DFT results

An O atom (bonded to 3 Ga; 1.56 Å from the defect) at an O vacancy holding two H (charge +2; as one H on metal and a hydroxyl; the missing O was bonded to 4 Ga; nearest metals Ga at 1.8 Å, Ga at 2.1 Å, Ga at 2.2 Å, Ga at 2.4 Å and Ga at 3.3 Å) in amorphous form of Ga2O3 was studied in LAK on r2SCAN geometries (remark: such values missed their lab check; a learned potential made the glass), where its oxygen-17 quadrupolar coupling C_Q equals 4.20 MHz.

the gas-phase dissociative electron attachment e⁻ + InF3(SMe2) → InF3⁻ + Me2S was studied in B2GP-PLYP-D3(BJ)//ωB97X-D3(BJ) (remark: not checked against measurements), where its thermodynamic energy threshold E_thr at 0 K equals -1.12 eV.

Within RPBE//rev-vdW-DF2, the surface reaction Ru(cyclo[C(CHCH3)CHCHCHCHCH])(chd)(ads) → Ru(chd)(ads) + cyclo[C(CHCH3)CHCHCHCHCH](ads) on Ru(10-11) (chd: 1,3-cyclohexadiene) (remark: this method puts whole depositions too far uphill) is found to have a Δ_rE for separately adsorbed species of -0.52 eV.

Within LDA, ZrO2 in the polar orthorhombic Pca2_1 structure with Mo replacing 12.5% of the cations and 6.25% of the cation sites left empty for charge compensation (zero stress, single Zr26Mo4O64 SQS, single domain, axis 1 ∥ long axis, axis 3 ∥ P (fluorite reference)) (remark: not checked against measurements; uncertain, as one strain is very soft) is found to have a piezoelectric strain constant d31 of -3.3 pm/V, a piezoelectric strain constant d32 of -4.3 pm/V, a piezoelectric strain constant d15 of -3.6 pm/V and a piezoelectric strain constant d24 of 14.9 pm/V.

an overlayer of CH2CHCH2 on Si-terminated CoSi2(111) (slab cell with a surface area of 1.12 nm²) was studied in optB88-vdW//rev-vdW-DF2 (remark: not checked against measurements; the surface itself rearranges; a forced packing, past saturation), where its E_form per adsorbate (mean, 9.0 nm⁻², reference states CH4(g), H2(g)) equals 3.61 eV.

Tricarbonyl(2,3-dimethylbutadiene)ruthenium adsorbed on a full inhibitor layer of 3-hexyne (bound by hexyne → C6H9* + ½ H2; 2.8 per nm²) on clean TiN(100) (in-plane cell area 1.78 nm²) was studied in optB88-vdW//r2SCAN+rVV10 (remark: not checked against measurements; its electronic state is in doubt), where its energy of molecular adsorption, with negative values meaning bound equals -0.75 eV.

polar orthorhombic (Pca21) ZrO2 with Gd on 12.5% of the cation sites and compensating vacancies on 3.12% of the O sites (zero stress, single Zr28Gd4O62 SQS, single domain, axis 1 ∥ long axis, axis 3 ∥ P (fluorite reference)) was studied in r²SCAN (remark: not checked against measurements; a more distorted form of the stress-free polar phase is lower), where its piezoelectric strain constant d33 equals -1.5 pm/V, its piezoelectric strain constant d31 equals -0.2 pm/V, its piezoelectric strain constant d32 equals -2.6 pm/V, its piezoelectric strain constant d15 equals -0.3 pm/V, its piezoelectric strain constant d24 equals 11.8 pm/V and its d33,f (clamped film, along c) equals -2.45 pm/V.

Within HSE06 on r2SCAN geometries, an O atom (bonded to 1 In, 1 Ga and 1 Zn; 2.72 Å from the defect) at an O vacancy holding one H (charge -1; as H on metal; the missing O was bonded to 1 In, 2 Ga and 1 Zn; nearest metals Ga at 1.8 Å, Ga at 2.1 Å, In at 2.3 Å, Zn at 2.4 Å and In at 3.7 Å) in amorphous form of InGaZnO4 (remark: such values missed their lab check; a learned potential made the glass; metals trap two of the electrons, and in HSE06 such forms are almost never as stable as charge +1) is found to have an oxygen-17 quadrupolar coupling C_Q of 3.95 MHz.

Within RPBE ΔSCF on r2SCAN+rVV10 geometries, a Si atom (in SiH2; bonded to 2 H, and to 2 Si and Ni of the surface) of reacted SiH3 (split into SiH2 (on Ni and Si) and H (on Si)) on bare NiSi(010), in the setting Pnma, whose b is the shortest axis (coverage 0.89 per nm²) (remark: not checked against measurements; the thin slab distorts; the surface is metastable, as it has a lower form; other products may be lower) is found to have a work-function-corrected Si 2p3/2 binding energy shift vs. Si with 4 bonded H neighbours in SiH4 vapour (Φ of the adsorbate-free surface added) of -3.06 eV.

the S + Sc system (two neutral atoms in free space) (pair potential normalized to the Coulomb repulsion of the bare nuclei, lowest electronic state obtained) was studied in scalar-relativistic r2SCAN (remark: not checked against measurements), where its Coulomb screening function at an internuclear distance of 1 Å equals 0.0153, its Coulomb screening function at an internuclear distance of 1.1 Å equals 0.0107, its Coulomb screening function at an internuclear distance of 1.2 Å equals 0.00755, its Coulomb screening function at an internuclear distance of 1.3 Å equals 0.00524, its Coulomb screening function at an internuclear distance of 1.4 Å equals 0.00328 and its Coulomb screening function at an internuclear distance of 1.5 Å equals 0.00167.

A substitutional Fe impurity at the Hf site in monoclinic hafnium oxide (charge -2, spin 2, about C1 symmetry, nucleus: O with 2 Hf at 1.99 to 2.01 Å and 1 Fe at 2.15 Å, 2.15 Å from the atom with the most spin) was studied in HSE06, where its l = 1 component of the spin population in the atom's PAW sphere equals 0.034 electrons.

Within PW6B95-D3(BJ)//ωB97X-D3(BJ), the gas-phase reaction HfCl4 + N2H4 → Hf(NH2NH)Cl3 + HCl (remark: the same calculation in ωB97M-V missed its lab check on transition metals' reaction enthalpies) is found to have a ΔH_r(T = 298 K) of 21.2 kJ/mol.

Within HSE06 ΔSCF on r2SCAN+rVV10 geometries, an N atom (in C6H15HfN2; bonded to 2 C and Hf; accepting an H bond from O) of the adsorbed product of the step O-Hf(NEtMe)3* → O-Hf(NEtMe)(NMeCHMe)* + HNEtMe (earlier: Hf(NEtMe)4 binds at O-H and loses NEtMe as HNEtMe) on silanol-terminated SiO2 (α-cristobalite, (101) face) with 4.9 single ≡Si–OH sites per nm² (at a coverage of 0.61/nm²) (remark: its lab check passed, but had no case like this; the product may have lower forms) is found to have a N 1s core-electron binding energy (CEBE) from the adsorbate-free substrate's vacuum level on a scale anchored to one measured line of 403.23 eV.

the product complex of the gas-phase silylation Rh(CH2CHCHCH2)Cp + SiH4 → Rh(CH2CHCHCH2)(SiH3) + CpH (multiplicity: singlet) was studied in PBE0-D3(BJ)//ωB97X-D3(BJ) (remark: not checked against measurements), where its enthalpy minus the summed enthalpies of the isolated reactants, all at 298 K equals -9.6 kJ/mol.

Within LC-ωPBE-D3(BJ)/SMD//B3LYP-D4, the aqueous cleavage of the B-O bond of B(OH)2-OSi(OH)3 (a cluster model of borosilicate glass) by water (helped by acetic acid) (with 3 extra explicit water molecules and 1 M etchant, via an associative route) (remark: this method missed its lab check) is found to have an overall free-energy barrier ΔG‡ (25 °C, largest climb from the reactants or any earlier minimum) of 46.2 kJ/mol and a base-10 logarithm of the per-bond Eyring rate in s⁻¹ at 25 °C and an etchant concentration of 1 mol L⁻¹ of 4.7.

A substitutional Sb impurity at the Si site in Si2ON2 (disilicon dinitride oxide) in Cmc21 was studied in HSE06 (remark: the host's gap may be too narrow; this method missed its lab check), where its (−/3−) charge transition level above the VBM equals 5.66 eV and its (−/3−) charge transition level below the CBM equals 0.94 eV.